DFT results

## bare amorphous HfO2 substrate, reaction [C6H5N]H* + Hf(NMe2)4 → [C6H5N]Hf(NMe2)3* + HNMe2 (Hf(NMe2)4 = tetrakis(dimethylamido)hafnium) at a full inhibitor layer of aniline (bound by aniline → C6H6N* + H*; 1.7 per nm²), less one molecule per cell,, 1.19 nm² cell, gas at 10 Pa
transition-state theory on ωB97M-V//r²SCAN+rVV10 results
remark: not checked against measurements; one patch of a glass that a learned potential made; the reference layer relaxed to a lower form; with estimated vibrations
log10 of the rate constant of the reaction from the adsorbed state in s⁻¹ (250 °C): -0.3

## clean Cu(111), reaction [C6H6N]* + Ru(EtCp)2 → EtCp* + [C6H6N]Ru(EtCp) (Ru(EtCp)2 = bis(ethylcyclopentadienyl)ruthenium) at a full inhibitor layer of aniline (bound by aniline → C6H6N* + ½ H2; 5.4 per nm²), less one molecule per cell,, 1.48 nm² cell, gas at 10 Pa
transition-state theory on optB88-vdW//r²SCAN+rVV10 results
remark: not checked against measurements; a higher saddle may lie on the way; a surface atom is drawn up, over an unknown barrier; an inhibitor lifts off the surface, over an unknown barrier; from a constrained structure, not a true saddle; the products lie above the transition state; with estimated vibrations
log10 of the rate constant of the reaction from the adsorbed state in s⁻¹ (250 °C): -19.1